Simulation summary

- WMoTe$_{4}$ in Cm, no. 8: r2SCAN+D3(BJ) enthalpy of formation -0.19 eV per atom
- Mg$_{3}$ZnO$_{4}$ in Pm-3m, no. 221: MACE-MPA-0 (machine-learned potential) enthalpy of formation -2.49 eV per atom